Calculations on monoclinic Ca-Mg-In compound Ca2MgIn2 [C2/m, no. 12] with r2SCAN yield a C44 of 25.1 GPa, a C55 of 16.7 GPa, a C66 of 29.4 GPa, a C15 of 6.4 GPa, a C25 of -5.5 GPa and a C35 of 7.8 GPa.